Relaxed structures from a DFT study of atomic C adsorbed on Al/Co-terminated CoAl(110) precovered with 3.3 I per nm²

They can include metastable forms and reference structures, such as a clean host or a free molecule. Learned potentials proposed many of the starting structures, and made any amorphous part.

A slab (Al32CCo32I3), relaxed in rev-vdW-DF2 with the first 32 atoms held:
68
Lattice="9.8332 0 0 -3.2777 9.2708 0 0 0 22.5" pbc="T T F"
Al 0 0 6
Co 2.458 0 6
Al 4.917 0 6
Co 7.375 0 6
Co -0.819 2.318 6
Al 1.639 2.318 6
Co 4.097 2.318 6
Al 6.555 2.318 6
Al -1.639 4.635 6
Co 0.819 4.635 6
Al 3.278 4.635 6
Co 5.736 4.635 6
Co -2.458 6.953 6
Al 0 6.953 6
Co 2.458 6.953 6
Al 4.917 6.953 6
Co 0.819 1.159 8.007
Al 3.278 1.159 8.007
Co 5.736 1.159 8.007
Al 8.194 1.159 8.007
Al 0 3.477 8.007
Co 2.458 3.477 8.007
Al 4.917 3.477 8.007
Co 7.375 3.477 8.007
Co -0.819 5.794 8.007
Al 1.639 5.794 8.007
Co 4.097 5.794 8.007
Al 6.555 5.794 8.007
Al -1.639 8.112 8.007
Co 0.819 8.112 8.007
Al 3.278 8.112 8.007
Co 5.736 8.112 8.007
Co 2.485 0.001 10.02
Al 4.947 0.044 9.977
Co 7.4 0.002 9.989
Al 1.639 2.318 10.014
Co 4.09 2.342 9.989
Al 6.555 2.318 10.01
Co 9.021 2.293 9.989
Co 0.793 4.635 10.02
Co 5.711 4.634 9.989
Al 8.163 4.592 9.977
Al 3.25 4.655 10.034
Co -2.45 6.928 10.02
Co 2.45 6.979 10.02
Al 4.917 6.953 10.014
Al -3.25 9.251 10.034
Al 0 6.953 10.079
Al 8.271 1.104 12.035
Co 0.872 1.182 11.994
Co 5.781 1.221 11.984
Co 7.331 3.414 11.984
Co 2.405 3.453 11.994
Al 4.84 3.531 12.035
Co -0.957 5.599 11.995
Co 4.101 5.852 11.994
Co 5.732 8.054 11.994
Co 0.957 8.307 11.995
Al 3.341 1.205 12.063
Al -0.062 3.43 12.063
Al 6.533 5.72 12.063
Al 1.669 5.773 12.088
Al -1.669 8.133 12.087
Al 3.301 8.186 12.063
C 0 6.953 12.478
I 1.639 2.317 14.246
I 6.555 2.318 14.197
I 4.917 6.954 14.246

A slab (Al32CCo32I3), relaxed in rev-vdW-DF2 with the first 32 atoms held:
68
Lattice="9.8332 0 0 -3.2777 9.2708 0 0 0 22.5" pbc="T T F"
Al 0 0 6
Co 2.458 0 6
Al 4.917 0 6
Co 7.375 0 6
Co -0.819 2.318 6
Al 1.639 2.318 6
Co 4.097 2.318 6
Al 6.555 2.318 6
Al -1.639 4.635 6
Co 0.819 4.635 6
Al 3.278 4.635 6
Co 5.736 4.635 6
Co -2.458 6.953 6
Al 0 6.953 6
Co 2.458 6.953 6
Al 4.917 6.953 6
Co 0.819 1.159 8.007
Al 3.278 1.159 8.007
Co 5.736 1.159 8.007
Al 8.194 1.159 8.007
Al 0 3.477 8.007
Co 2.458 3.477 8.007
Al 4.917 3.477 8.007
Co 7.375 3.477 8.007
Co -0.819 5.794 8.007
Al 1.639 5.794 8.007
Co 4.097 5.794 8.007
Al 6.555 5.794 8.007
Al -1.639 8.112 8.007
Co 0.819 8.112 8.007
Al 3.278 8.112 8.007
Co 5.736 8.112 8.007
Co 2.486 0.003 10.019
Al 4.945 0.041 9.987
Co -0.808 2.304 9.989
Co 4.086 2.332 9.989
Al 6.555 2.318 10.011
Co 0.792 4.633 10.019
Co 5.719 4.641 9.989
Al 8.165 4.595 9.987
Al 3.253 4.653 10.002
Co 7.381 6.926 10.019
Co 2.452 6.98 10.019
Al -3.253 9.254 10.002
Co 4.114 9.265 9.989
Al 1.639 2.318 10.051
Al 0 6.953 10.056
Al 4.917 6.953 10.051
Co 0.794 1.101 11.995
Co 5.766 1.201 12.002
Al 8.201 1.154 11.979
Co 7.345 3.434 12.002
Co 2.484 3.534 11.996
Al 4.911 3.481 11.98
Co -0.963 5.591 12.005
Al 1.609 5.816 12.03
Co 4.052 5.751 11.995
Al -1.608 8.09 12.03
Co 5.782 8.155 11.996
Co 0.963 8.315 12.005
Al 3.265 1.236 12.107
Al 0.013 3.4 12.107
Al 6.479 5.781 12.108
Al 3.355 8.125 12.107
C 0 6.953 12.51
I 6.552 2.318 14.201
I 3.121 4.747 14.239
I -3.123 9.163 14.24

A slab (Al32CCo32I3), relaxed in rev-vdW-DF2 with the first 32 atoms held:
68
Lattice="9.8332 0 0 -3.2777 9.2708 0 0 0 22.5" pbc="T T F"
Al 0 0 6
Co 2.458 0 6
Al 4.917 0 6
Co 7.375 0 6
Co -0.819 2.318 6
Al 1.639 2.318 6
Co 4.097 2.318 6
Al 6.555 2.318 6
Al -1.639 4.635 6
Co 0.819 4.635 6
Al 3.278 4.635 6
Co 5.736 4.635 6
Co -2.458 6.953 6
Al 0 6.953 6
Co 2.458 6.953 6
Al 4.917 6.953 6
Co 0.819 1.159 8.007
Al 3.278 1.159 8.007
Co 5.736 1.159 8.007
Al 8.194 1.159 8.007
Al 0 3.477 8.007
Co 2.458 3.477 8.007
Al 4.917 3.477 8.007
Co 7.375 3.477 8.007
Co -0.819 5.794 8.007
Al 1.639 5.794 8.007
Co 4.097 5.794 8.007
Al 6.555 5.794 8.007
Al -1.639 8.112 8.007
Co 0.819 8.112 8.007
Al 3.278 8.112 8.007
Co 5.736 8.112 8.007
Al 4.939 0.032 9.984
Co -0.815 2.311 10.005
Al 1.639 2.317 10.012
Co 4.094 2.325 10.005
Al 6.556 2.318 10.014
Co 0.802 4.649 10.029
Al 3.267 4.644 10.039
Co 5.729 4.637 10.005
Al 8.171 4.603 9.984
Co -2.44 6.942 10.029
Al -0.001 6.953 9.96
Co 2.44 6.965 10.029
Al 4.916 6.953 10.012
Al -3.267 9.263 10.039
Co -0.803 9.257 10.029
Co 4.104 9.269 10.005
Al 8.267 1.108 12.048
Co 0.867 1.204 11.998
Co 5.765 1.198 11.988
Co 2.415 3.429 11.999
Co 7.347 3.436 11.989
Al 4.847 3.526 12.049
Co -0.799 5.82 11.984
Co 4.127 5.851 11.999
Co 0.802 8.084 11.983
Co 5.709 8.052 11.998
Al 3.341 1.138 12.053
Al -0.062 3.496 12.056
Al 1.708 5.746 12.119
Al 6.596 5.741 12.053
Al -1.705 8.159 12.124
Al 3.238 8.165 12.056
C 0.003 6.951 13.018
I 1.629 2.322 14.246
I 6.564 2.311 14.222
I 4.91 6.96 14.245

A slab (Al32CCo32I3), relaxed in rev-vdW-DF2 with the first 32 atoms held:
68
Lattice="9.8332 0 0 -3.2777 9.2708 0 0 0 22.5" pbc="T T F"
Al 0 0 6
Co 2.458 0 6
Al 4.917 0 6
Co 7.375 0 6
Co -0.819 2.318 6
Al 1.639 2.318 6
Co 4.097 2.318 6
Al 6.555 2.318 6
Al -1.639 4.635 6
Co 0.819 4.635 6
Al 3.278 4.635 6
Co 5.736 4.635 6
Co -2.458 6.953 6
Al 0 6.953 6
Co 2.458 6.953 6
Al 4.917 6.953 6
Co 0.819 1.159 8.007
Al 3.278 1.159 8.007
Co 5.736 1.159 8.007
Al 8.194 1.159 8.007
Al 0 3.477 8.007
Co 2.458 3.477 8.007
Al 4.917 3.477 8.007
Co 7.375 3.477 8.007
Co -0.819 5.794 8.007
Al 1.639 5.794 8.007
Co 4.097 5.794 8.007
Al 6.555 5.794 8.007
Al -1.639 8.112 8.007
Co 0.819 8.112 8.007
Al 3.278 8.112 8.007
Co 5.736 8.112 8.007
Co 2.481 0.001 10.017
Al 4.94 0.033 9.957
Co -0.813 2.304 9.996
Al 1.645 2.311 10.045
Co 4.08 2.335 9.987
Al 6.555 2.317 9.998
Co 0.788 4.637 10.03
Al 3.261 4.645 10.005
Co 5.72 4.637 9.996
Al 8.176 4.609 10.011
Co -2.446 6.924 10.031
Co 2.452 6.975 10.017
Al 4.908 6.957 10.045
Al -3.263 9.259 10.005
Co 4.119 9.261 9.988
Al 0.002 6.957 10.053
Co 5.726 1.145 11.896
Co 0.781 1.095 11.99
Al 8.13 1.188 12.048
Al 4.965 3.426 12.048
Co 2.498 3.532 11.997
Co 7.365 3.463 11.967
Co 4.049 5.737 11.99
Al 1.616 5.825 12.029
Al -1.603 8.101 12.03
Co 5.775 8.169 11.997
Co 0.971 8.327 12.002
Al 3.257 1.233 12.125
Al 0.064 3.368 12.057
Co -0.978 5.571 12.149
Al 6.431 5.819 12.057
Al 3.354 8.118 12.125
C 0.016 6.977 12.525
I 3.112 4.765 14.243
I -3.098 9.157 14.243
I 8.001 4.365 14.295

A slab (Al32Co32I3), relaxed in rev-vdW-DF2 with the first 32 atoms held:
67
Lattice="9.8332 0 0 -3.2777 9.2708 0 0 0 22.5" pbc="T T F"
Al 0 0 6
Co 2.458 0 6
Al 4.917 0 6
Co 7.375 0 6
Co -0.819 2.318 6
Al 1.639 2.318 6
Co 4.097 2.318 6
Al 6.555 2.318 6
Al -1.639 4.635 6
Co 0.819 4.635 6
Al 3.278 4.635 6
Co 5.736 4.635 6
Co -2.458 6.953 6
Al 0 6.953 6
Co 2.458 6.953 6
Al 4.917 6.953 6
Co 0.819 1.159 8.007
Al 3.278 1.159 8.007
Co 5.736 1.159 8.007
Al 8.194 1.159 8.007
Al 0 3.477 8.007
Co 2.458 3.477 8.007
Al 4.917 3.477 8.007
Co 7.375 3.477 8.007
Co -0.819 5.794 8.007
Al 1.639 5.794 8.007
Co 4.097 5.794 8.007
Al 6.555 5.794 8.007
Al -1.639 8.112 8.007
Co 0.819 8.112 8.007
Al 3.278 8.112 8.007
Co 5.736 8.112 8.007
Co 2.452 0.008 9.995
Al 4.917 0.001 10.023
Co -0.813 2.323 9.998
Co 4.09 2.312 9.998
Al 6.555 2.318 10.009
Co 0.826 4.628 9.995
Al 3.269 4.642 10.015
Co 5.739 4.644 9.998
Al 8.194 4.634 10.024
Co 2.468 6.949 9.995
Al 0 6.953 10.001
Co 7.365 6.957 9.995
Al -3.269 9.264 10.015
Co 4.094 9.263 9.998
Al 1.639 2.318 10.058
Al 4.916 6.953 10.058
Co -0.824 5.788 11.925
Co 0.824 8.118 11.924
Co 0.788 1.117 12.004
Co 5.753 1.183 12.004
Al 8.195 1.158 11.982
Co 2.49 3.519 12.004
Al 4.916 3.477 11.981
Co 7.358 3.452 12.004
Co 4.068 5.75 12.004
Co 5.765 8.156 12.004
Al 3.267 1.154 12.101
Al 0.01 3.482 12.1
Al 1.571 5.842 12.085
Al 6.557 5.806 12.101
Al -1.571 8.064 12.086
Al 3.276 8.101 12.1
I 6.556 2.317 14.207
I 3.245 4.659 14.24
I -3.244 9.247 14.24
